Crystal & Space group & Method & Elastic tensor component C$_{11}$ [GPa] & Elastic tensor component C$_{12}$ [GPa] & Elastic tensor component C$_{13}$ [GPa] & Elastic tensor component C$_{22}$ [GPa] & Elastic tensor component C$_{23}$ [GPa] & Elastic tensor component C$_{33}$ [GPa] \\
\hline
C32H32N2O2 & P-1 & r2SCAN+rVV10 & 13.2 & 14.2 & 8.6 & 52.6 & 15.5 & 20.3 \\